crystal & case & theory & remark & result \\
\hline
reaction HCl + SiH(OSiH3)3 → H2 + SiCl(OSiH3)3 in aqueous solution & 1 molar in pure water, molecules treated as undissociated, explicit solvent omitted & DLPNO-CCSD(T)/CBS//B3LYP-D4 plus ωB97M-V/SMD solvation & checked against only a few measurements & ΔG of reaction (25 °C) -75.6 kJ/mol \\
reaction Si(NH2)2(OSiH3)(NHSiH3) + H2O → SiH3(NH2) + Si(OH)(NH2)2(OSiH3) in aqueous solution & 1 molar in pure water, molecules treated as undissociated, explicit solvent omitted & DLPNO-CCSD(T)/CBS//B3LYP-D4 plus ωB97M-V/SMD solvation & checked against only a few measurements & ΔG of reaction (25 °C) -35.8 kJ/mol \\
aqueous HF + Si(OH)3(OSiF(OH)2) reaction that gives SiF2(OH)2 + Si(OH)4 & 1 molar in pure water, molecules treated as undissociated, explicit solvent omitted & PBE0-D3(BJ)/SMD//B3LYP-D4 & checked against only a few measurements; the continuum hydrates HF too weakly & ΔG of reaction (25 °C) -25.4 kJ/mol \\
aqueous reaction H2O + H14Si9 (SMILES [SiH2]1[SiH]2[SiH2][SiH]3[SiH2][SiH]1[SiH2][SiH]3[SiH2]2) → H14OSi9 (SMILES O[Si]12[SiH2][SiH]3[SiH2][SiH]([SiH2][SiH]1[SiH2]3)[SiH2]2) + H2 & 1 molar in pure water, molecules treated as undissociated, explicit solvent omitted & ωB97M-V/C-PCM//B3LYP-D4 & checked against only a few measurements & ΔG of reaction (25 °C) -44.4 kJ/mol \\
aqueous reaction H2O + H10O7Si5 (SMILES O[Si]1(O)O[SiH2]O[SiH2]O[SiH2]O[SiH2]O1) → Si(OH)3(OSiH2OSiH2OSiH2OSiH2OH) & 1 molar in pure water, molecules treated as undissociated, explicit solvent omitted & PBE0-D3(BJ)/SMD//B3LYP-D4 & checked against only a few measurements & ΔG of reaction (25 °C) 22.2 kJ/mol \\
the aqueous reaction H2O2 + GeHF(SiH3)2 → H2O + GeHF(SiH3)(OSiH3) & undissociated molecules at 1 mol/L in pure water, no explicit solvent & ωB97M-V/SMD//B3LYP-D4 & checked against only a few measurements & ΔG of reaction (25 °C) -444.0 kJ/mol; electronic energy change of the reaction -460.0 kJ/mol \\
reaction H2O + SiF(OH)2(NHSiH3) → SiH3(NH2) + SiF(OH)3 in aqueous solution & 1 molar in pure water, molecules treated as undissociated, explicit solvent omitted & ωB97M-V/C-PCM//B3LYP-D4 & checked against only a few measurements & ΔG of reaction (25 °C) -40.0 kJ/mol \\
reaction H2O2 + SiH(OH)(AsH2)(SiH3) → H2O + Si(OH)2(AsH2)(SiH3) in aqueous solution & 1 molar in pure water, molecules treated as undissociated, explicit solvent omitted & LC-ωPBE-D3(BJ)/SMD//B3LYP-D4 & checked against only a few measurements & ΔG of reaction (25 °C) -436.6 kJ/mol \\